Simulation summary

HSE06 predicts that K3VBr6 (R-3c) has a calculated band gap of 2.90 eV. r²SCAN predicts that TiFe4Ir (F-43m) has a formation energy of -0.20 eV/atom. r²SCAN gives Mg4Pt4Si3 (C2/c) a resistivity times mean free path along worst axis of 49.2 ×10⁻¹⁶ Ω m². r²SCAN+U predicts that Cs2KFeF6 (Fm-3m) has an electrons per atom (filled shells, Cs 5p) of 6.0, a band centre from the valence band top (filled shells, Cs 5p) of -5.28 eV, an electrons per atom (filled shells, K 3p) of 6.0, a band centre from the valence band top (filled shells, K 3p) of -10.26 eV, an electrons per atom (filled shells, Fe 3d) of 5.5 and a band centre from the valence band top (filled shells, Fe 3d) of -4.92 eV.